Within DFT-PBE, a ZrSSe(110) slab (Imma) (film 10.7 angstroms in thickness) is found to have an IP of 5.8 eV.
Within HSE06@PBE, a β-trisilicon tetranitride(0001) slab (P63/m) (film 5.8 angstroms in thickness) is found to have an IP of 7.1 eV.